DFT results

A neutral missing silicon atom (site 1 of 2) in C4Si3Ta (space group Amm2) (calculated in a cell of 32 atoms) was studied in vdW-DF-cx, where its density of states within about 0.4 eV of the Fermi level equals 0.104 states/eV per atom. Fe2PtPd (space group P4/mmm) was studied in HISS, where its computed band gap equals 0.00 eV. Within WC, Sc10SnSiSe8 (space group P4/m) is found to have a density of states within about 0.4 eV of the Fermi level of 0.505 states/eV per atom. intermetallic Ba2MgAl7 (space group P-4m2) was studied in DFT (PBEsol), where its density of states within about 0.4 eV of the Fermi level equals 0.307 states/eV per atom. Within rev-vdW-DF2, sodium replacing calcium in intermetallic CaIn3 (space group P6_3/mmc) (1 out of 6) is found to have a density of states within about 0.4 eV of the Fermi level of 0.510 states/eV per atom. Within PET-MAD-S 1.6 (machine-learned potential), intermetallic Pt2CuZn(100) (space group I4/mmm) (film 4.0 angstroms in thickness) is found to have a surface energy of 1.91 J/m2. Within DFT (LDA), neutral antisite sulfur on the selenium sublattice in NbS2Se2Sn (space group P-3m1) (calculated in a cell of 24 atoms) is found to have a density of states within about 0.4 eV of the Fermi level of 0.323 states/eV per atom. Within DFT (PBEsol), neutral antisite selenium on the indium sublattice in a sheet of InSSbSe2 (35-atom cell, chemical potentials of the pure elements) (remark: doubtful: the cell isn't fully relaxed) is found to have a formation energy of 2.18 eV. Within DFT (LDA), intermetallic Fe3Ni4(110) (space group Immm) (film 10.1 angstroms in thickness) is found to have a density of states within about 0.2 eV of the Fermi level of 0.983 states/eV per atom, a spin polarisation near the Fermi level of -65.37 % and a largest spin moment on one atom of 2.871 μB. A neutral F vacancy (site 4 of 4) in TlCdZrF7 (space group Cmcm) (40-atom cell) was studied in DD-RSH-CAM (remark: doubtful: a label or description may not fit the structure that was computed), where its computed widest gap near the Fermi level equals 3.859 eV, its computed gap between filled and empty levels equals 3.340 eV and its largest spin moment on one atom equals 0.142 μB. A (010)-oriented surface of rubidium thallium oxide RbTlO (space group C2/m) (film 11.0 angstroms in thickness) was studied in hybrid DFT (HSE06), where its surface energy equals 0.24 J/m2. The (010) surface of ScNiGa2 (space group Cmcm) (9.5 Å film) was studied in DFT (r2SCAN), where its density of states within about 0.2 eV of the Fermi level equals 0.551 states/eV per atom. Within DFT (PBEsol), the strontium manganese nickel oxide Sr3MnNi2O9 (space group P-3m1) (remark: doubtful: the cell and its end members may not have kept one structure) is found to have an energy of mixing from SrNiO3 and SrMnO3 in the Pm-3m structure of -2.300 meV/atom. Within r2SCAN+D3(BJ), barium iridium trioxide (space group P6_3mc) is found to have a formation energy of -1.84 eV/atom. Within r2SCAN+rVV10, the (110) surface of WCo2Al (space group P4/mmm) (5.7 Å film) is found to have a surface energy of 3.33 J/m2. As3Ga6InSb4 (space group Imm2) was studied in DFT (r2SCAN), where its lattice constant a equals 4.241 Å, its lattice constant b equals 4.242 Å and its lattice constant c equals 41.95 Å. Within DFT (LDA), As2In3Sb(110) (space group Cmc2_1) (film 4.3 angstroms in thickness) is found to have an ionization potential of 5.24 eV. Neutral carbon at an interstitial site in barium silver nitride Ba6AgN (space group R-3) (calculated in a cell of 32 atoms) was studied in DFT (r2SCAN), where its largest shift of a host atom equals 0.624 Å. Manganese replacing cadmium (site 1 of 3) in magnesium cadmium telluride MgCd5Te6 (space group R3) (1 out of 10) was studied in DFT (r2SCAN), where its net spin moment of the cell equals 5 μB and its largest spin moment on one atom equals 4.534 μB. Lanthanum replacing calcium in calcium manganese fluoride CaMnF6 (space group P312) (1 out of 6) was studied in DFT (PBEsol), where its substitution energy equals -1.26 eV. Within hybrid DFT (HSE06), molybdenum replacing vanadium in A15 SnV3 (x_Mo = 16.7%) is found to have a density of states within about 0.4 eV of the Fermi level of 0.702 states/eV per atom. ordered Hf1.5Zr0.5Al (space group P-3m1) was studied in hybrid DFT (HSE06), where its formation energy equals -0.31 eV/atom. Within r2SCAN+rVV10, gallium replacing antimony in tetradymite-type Sb2SeTe2 (space group R-3m) (1 out of 14) (remark: doubtful: it includes the strain energy of another functional's geometry) is found to have a substitution energy of -0.17 eV. Zinc replacing gallium in a sheet of rhodium gallium selenide RhGaSe3 (1 out of 4) was studied in hybrid DFT (HSE06) (remark: doubtful), where its net spin moment of the cell equals 0.500 μB and its largest spin moment on one atom equals 0.109 μB.